Simulation summary

## ordered Ge1.5Si1.5N4 (R3, rhombohedral), aluminum atom occupying a silicon lattice site (AlSi), 1 out of 6
PBE results
calculated largest eigenvalue gap in the neighborhood of the Fermi level: 2.531 eV
calculated highest occupied to lowest unoccupied eigenvalue gap: 0.000 eV

## alpha-Ga4GeO8
LDA results
calculated largest eigenvalue gap in the neighborhood of the Fermi level: 2.228 eV
calculated highest occupied to lowest unoccupied eigenvalue gap: 2.228 eV

## ordered Sn0.2Si0.8C (I-4m2, tetragonal), neutral tin self-interstitial (Sn_i), 50 atoms/cell
PBEsol results
calculated largest eigenvalue gap in the neighborhood of the Fermi level: 0.261 eV
calculated highest occupied to lowest unoccupied eigenvalue gap: 0.000 eV

## ordered Sc0.6In0.2Al0.2N (Cm, monoclinic), carbon atom occupying a nitrogen lattice site (CN) (next to 1 In and 5 Sc), 1 out of 15
PBEsol results
calculated largest eigenvalue gap in the neighborhood of the Fermi level: 0.678 eV
calculated highest occupied to lowest unoccupied eigenvalue gap: 0.000 eV